Calculated properties

Crystal & Space group & System & Theory & Remark & Result \\
\hline
Sr6LiMgPd6 & C2/m & - & DFT-HSE06 & - & cell volume per atom 26.2 A^3/atom \\
BaAgSb & #109 & - & PET-MAD-S 1.6 (machine-learned potential) & - & E_form -0.90 eV/atom \\
NaIrS2 & #166 & neutral Na vacancy, 28-atom cell, from the pure elements & DFT-PBEsol & - & defect formation enthalpy ΔHf 1.77 eV \\
Mg4Pt4Zn3In & #215 & - & DFT-PBEsol & - & bulk modulus B0 92 GPa \\
tetragonal GeP & I4mm & - & DFT-PBEsol & - & mean density of states in a window of roughly ±0.2 eV centred on EF 0.201 states/eV per atom; ⟨vF⟩ 15.04 10⁵ m/s \\
Cu2GeTe3 & P1 & - & DFT-r2SCAN & - & mean density of states in a window of roughly ±0.4 eV centred on EF 0.258 states/eV per atom \\
(110) FePt4Zn surface & #123 & 5.8 Å film & DFT-PBEsol & - & net spin moment 0.64 Bohr magnetons per atom \\
(10-10) Sr2Ni3 surface & #164 & 10.5 Å film & WC & doubtful: the cells may be in different spin or electronic states, so their differences needn't come from the stated change & surface energy γ 1.57 J m⁻² \\